First-principles data

r2SCAN meta-GGA run on AsAuGe in C2, no. 5 finished: magnetization M = 0.00 μB/atom